Calculated properties

Crystal & Symmetry & Method & Remark & Static dielectric constant \\
\hline
In$_{2}$AlGaO$_{6}$ & R3 & PBEsol & - & 13.8 \\
MgCdCl4 & C2/m & PBE+D3(BJ) & - & 6.3 \\
half-Heusler TiNiSi & - & PBE & doubtful & 28.1 \\
ordered Ge$_{0.5}$Si$_{0.5}$C & P3m1 & PBEsol & - & 10.8 \\
CdO$_{6}$Ti$_{2}$Zn & R3 & PBEsol & - & 24.0 \\
rutile ZnF2 & P42/mnm & r²SCAN & - & 7.5 \\
ordered In$_{1.5}$Ga$_{0.5}$O$_{3}$ & R3 & PBE & doubtful & 14.8 \\
CsRbClBr & P4mm & PBEsol & - & 8.3 \\
tin(IV) fluoride & I4/mmm & PBE+D3(BJ) & - & 8.5 \\
antifluorite rubidium sulfide & Fm$\bar{3}$m & PBE & - & 6.6 \\
Sn$_{2}$PtSSe$_{5}$ & Cm & PBE+D3(BJ) & doubtful & 19.7 \\
sodium germanate & Cmc2$_{1}$ & PBEsol & - & 6.1 \\